Computed values

Task: estimate the r2SCAN+rVV10 result for orthorhombic Ca2CdAs2 in Cmc2_1, no. 36.
Answer: bulk modulus divided by modulus of rigidity 1.59, longitudinal elastic wave velocity (v_l) 4.43 km s⁻¹, transverse sound velocity 2.59 km s⁻¹, average sound velocity 2.87 km s⁻¹, Debye temp. 292 K and κ_min 0.62 W/(m K)

Task: estimate the DFT-r2SCAN result for Ba2Al2Si3 in C2/m (remark: metallic, and in good metals electrons carry most of the heat).
Answer: bulk modulus divided by modulus of rigidity 1.64, longitudinal elastic wave velocity (v_l) 4.87 km s⁻¹, transverse sound velocity 2.83 km s⁻¹, average sound velocity 3.14 km s⁻¹, Debye temp. 311 K and κ_min 0.65 W/(m K)

Task: estimate the r2SCAN+U result for Sr2FeAlO6 in Fm-3m.
Answer: bulk modulus divided by modulus of rigidity 1.42, longitudinal elastic wave velocity (v_l) 7.58 km s⁻¹, transverse sound velocity 4.57 km s⁻¹, average sound velocity 5.05 km s⁻¹, Debye temp. 680 K and κ_min 1.9 W/(m K)

Q: What does DFT-r2SCAN give for monoclinic CuAsP in P2_1/c, no. 14?
A: The bulk modulus divided by modulus of rigidity is 1.72, the longitudinal elastic wave velocity (v_l) is 5.40 km s⁻¹, the transverse sound velocity is 3.09 km s⁻¹, the average sound velocity is 3.44 km s⁻¹, the Debye temp. is 392 K and the κ_min is 0.95 W/(m K).

Q: What does r2SCAN+U give for rhombohedral NiTe6O13 in R-3, no. 148?
A: The bulk modulus divided by modulus of rigidity is 1.44, the longitudinal elastic wave velocity (v_l) is 4.02 km s⁻¹, the transverse sound velocity is 2.41 km s⁻¹, the average sound velocity is 2.67 km s⁻¹, the Debye temp. is 328 K and the κ_min is 0.84 W/(m K).

Q: What does DFT-r2SCAN give for orthorhombic DyCoSn in Pnma, no. 62 (remark: metallic, and in good metals electrons carry most of the heat)?
A: The bulk modulus divided by modulus of rigidity is 1.57, the longitudinal elastic wave velocity (v_l) is 4.01 km s⁻¹, the transverse sound velocity is 2.36 km s⁻¹, the average sound velocity is 2.61 km s⁻¹, the Debye temp. is 282 K and the κ_min is 0.64 W/(m K).

Task: estimate the DFT-r2SCAN result for monoclinic SrRuN3 in P2/m, no. 10 (remark: metallic, and in good metals electrons carry most of the heat).
Answer: bulk modulus divided by modulus of rigidity 2.27, longitudinal elastic wave velocity (v_l) 4.99 km s⁻¹, transverse sound velocity 2.63 km s⁻¹, average sound velocity 2.94 km s⁻¹, Debye temp. 358 K and κ_min 0.95 W/(m K)

Q: What does DFT-r2SCAN give for tetragonal TiIrPdGa in I-4m2, no. 119 (remark: metallic, and in good metals electrons carry most of the heat)?
A: The bulk modulus divided by modulus of rigidity is 2.58, the longitudinal elastic wave velocity (v_l) is 5.22 km s⁻¹, the transverse sound velocity is 2.64 km s⁻¹, the average sound velocity is 2.95 km s⁻¹, the Debye temp. is 361 K and the κ_min is 0.98 W/(m K).

Task: estimate the DFT-r2SCAN result for orthorhombic V12Ga3Sn in Pmmm, no. 47 (remark: metallic, and in good metals electrons carry most of the heat).
Answer: bulk modulus divided by modulus of rigidity 2.22, longitudinal elastic wave velocity (v_l) 5.60 km s⁻¹, transverse sound velocity 2.97 km s⁻¹, average sound velocity 3.32 km s⁻¹, Debye temp. 409 K and κ_min 1.1 W/(m K)

Q: What does DFT-r2SCAN give for TaZnAl in Amm2 (remark: metallic, and in good metals electrons carry most of the heat)?
A: The bulk modulus divided by modulus of rigidity is 1.43, the longitudinal elastic wave velocity (v_l) is 5.67 km s⁻¹, the transverse sound velocity is 3.41 km s⁻¹, the average sound velocity is 3.78 km s⁻¹, the Debye temp. is 456 K and the κ_min is 1.1 W/(m K).

Task: estimate the DFT-r2SCAN result for monoclinic Nb2VW2Mo4 in C2/m, no. 12 (remark: metallic, and in good metals electrons carry most of the heat).
Answer: bulk modulus divided by modulus of rigidity 2.49, longitudinal elastic wave velocity (v_l) 5.79 km s⁻¹, transverse sound velocity 2.96 km s⁻¹, average sound velocity 3.32 km s⁻¹, Debye temp. 393 K and κ_min 1.0 W/(m K)

Task: estimate the r2SCAN+U+rVV10 result for monoclinic RbV2Br6 in C2/m, no. 12.
Answer: bulk modulus divided by modulus of rigidity 2.26, longitudinal elastic wave velocity (v_l) 2.83 km s⁻¹, transverse sound velocity 1.49 km s⁻¹, average sound velocity 1.67 km s⁻¹, Debye temp. 156 K and κ_min 0.32 W/(m K)